Calculated properties

Compound & Case & Functional & Remark & Result \\
\hline
pristine (100) surface of TiN & Mo(CO)6 adsorbed on a full inhibitor layer of hexafluoroacetylacetone (enol) (bound by Hhfac → C5HO2F6* + ½ H2; 2.8 per nm²), less one molecule per cell,, lateral cell area 1.78 nm², under 10 Pa of gas & transition-state theory on optB88-vdW//r2SCAN+rVV10 & not checked against measurements; its electronic state is in doubt; with estimated vibrations & log10 θ$_{eq}$ of the intact molecule at 250 °C, neglecting reactions -8.6 \\
amorphous HfO2 with 6.7 OH per nm² & reaction O-H* + Hf(NMe2)4 → O-Hf(NMe2)3* + HNMe2 (Hf(NMe2)4 = tetrakis(dimethylamido)hafnium) at a full inhibitor layer of 1,2-ethanedithiol (bound by ethanedithiol + OH* → C2H5S2* + H2O; 3.3 per nm²), less one molecule per cell,, 1.19 nm² cell, gas at 10 Pa & transition-state theory on rev-vdW-DF2//r2SCAN+rVV10 & not checked against measurements; from a constrained structure, not a true saddle; one patch of a glass that a learned potential made; with estimated vibrations & lg(r$_{net}$ / s⁻¹) per site, competing pathways excluded, T = 150 °C 4.0; lg(r$_{net}$ / s⁻¹) per site, competing pathways excluded, T = 250 °C 2.4; lg(r$_{net}$ / s⁻¹) per site, competing pathways excluded, T = 350 °C 0.8 \\